trigonal Sr2RaTe3 (P-3m1, trigonal) | r²SCAN+rVV10 | Te 5s electron count per atom (filled states) 1.8 | DOS-weighted average of E − E_VBM over occupied Te 5s states -9.50 eV | Te 5p electron count per atom (filled states) 5.4 | DOS-weighted average of E − E_VBM over occupied Te 5p states -1.15 eV
rhombohedral Cu6Pd12Hf (R-3, rhombohedral) | r²SCAN | Hf 5d electron count per atom (filled states) 2.6 | occupied Hf 5d band center relative to the Fermi level -3.37 eV | Pd 4d electron count per atom (filled states) 9.4 | occupied Pd 4d band center relative to the Fermi level -2.70 eV | Cu 3d electron count per atom (filled states) 9.8 | occupied Cu 3d band center relative to the Fermi level -2.16 eV
YAcPuO6 (P-31c) | r²SCAN+U | Pu 6d electron count per atom (filled states) 1.6 | DOS-weighted average of E − E_VBM over occupied Pu 6d states -3.59 eV | Pu 5f electron count per atom (filled states) 4.7 | DOS-weighted average of E − E_VBM over occupied Pu 5f states -2.07 eV | O 2p electron count per atom (filled states) 4.6 | DOS-weighted average of E − E_VBM over occupied O 2p states -2.50 eV
orthorhombic GaCe (Cmcm, orthorhombic) | r²SCAN | Ga 4p electron count per atom (filled states) 2.2 | occupied Ga 4p band center relative to the Fermi level -1.51 eV